DFT results

DFT-HSE06 predicts that an unbroken, regular Si-O bond in the vicinity of the a-SiO2-on-a-InGaZnO4 interface (model no. 2) (2.1 Å into the amorphous SiO2 from interface 1, total charge 0, reaction: Si-O + H2 → Si-H + H-O) (remark: one path at one site in one model; may include a change elsewhere in the stack; the reactants have a lower arrangement; not checked against measurements) has a ΔEIS vs. neutral site + H2(g) of 0.23 eV.